Rh-Pd-Sn compound Rh3PdSn4 [Pm, monoclinic] by r²SCAN → elastic constant (C46) -1.6 GPa